Computed values

Crystal	Symmetry	Method	Calculated energy band gap [eV]	observed
MnVO4	Pc	DFT-HSE06	1.7	-
Na2CeYTe4	P2/m	DFT-HSE06	1.9	-
C26H28N6	P-1	DFT-HSE06	4.5	-
fcc Pd	-	DFT-HSE06	0.0	band gap = 0 eV (a metal, no gap)
KAgMgCl4	P21/m	r2SCAN+rVV10	3.8	-
Rb4Sb2S5	Cm	DFT-HSE06	3.0	-
NaCuSc2Se4	Cmcm	DFT-HSE06	1.4	-
Fe3Cr2Sn(PO4)6	P1	DFT-HSE06	0.9	-
YCuMgSe3	P21/m	DFT-HSE06	1.6	-
RbBa2IrO4	I4/mmm	DFT-HSE06	1.9	-
AgInCr4Te8	F-43m	r2SCAN+rVV10	0.0	-
Sc4CoNi2Ir	R-3m	DFT-r2SCAN	0.0	-